Simulation summary

At the WC level, NbSbO₅ (Cc, No. 9) shows a calculated Eg of 2.1 eV.
According to PBE0@PBE, WGeSi₂O₈ (P3m1, No. 156) has a calculated Eg of 4.3 eV.
According to PBE+D3, ordered In₀.₇₅Ga₀.₂₅Se (P3m1, No. 156) (+2% biaxial strain in the (0001) plane) (remark: doubtful: the gap is so narrow that the bands may be crossed or inverted) has a calculated Eg of 0.1 eV.
When unstrained ZnO (P63mc) is measured, the band gap is 3.2 eV (bulk). According to r2SCAN, ZnO (R-3m, No. 166) (on the lattice of NiO) has a calculated Eg of 2.1 eV.